Sc3Pd7 (space group C2/m), (100) slab, thickness t = 7.0 Å | BEEF-vdW (remark: doubtful) | DOS within ~0.2 eV of EF: 0.484 states/eV per atom
Y6Rh5Ga (space group C2/m), point defect Ga_{Rh} (q = 0) (site 3 of 3), 24-atom cell, chemical potentials of the pure elements | DFT-r2SCAN | E_form: 0.47 eV
Mg2Cd3Te5 (space group I-4m2), (100) slab, thickness t = 6.9 Å | DFT-r2SCAN | electron affinity χ: 3.49 eV
Po2Bi2Se (space group R-3m), point defect Va_{Bi} (q = 0), 35-atom cell, chemical potentials of the pure elements | DFT (LDA) (remark: doubtful: it includes the strain energy of another functional's geometry) | E_form: 2.23 eV
SnGeSi6 (space group P3m1), point defect As_{Ge}, substitution level 1/4 | DFT (LDA) (remark: doubtful: it includes the strain energy of another functional's geometry) | substitution energy: 0.38 eV
Y6PdBi2 (space group P31m), point defect Va_{Bi} (q = 0), 27-atom supercell | DFT-HSE06 | DOS within ~0.4 eV of EF: 0.958 states/eV per atom
Nb4InC2P (space group P-6m2), As substituting for P, 1 in 4 | DFT-PBEsol | DOS within ~0.4 eV of EF: 0.400 states/eV per atom
CaTlSbCl6 (space group P312), point defect Va_{Cl} (q = 0), 27-atom cell, chemical potentials of the pure elements | DFT-PBEsol | E_form: 2.85 eV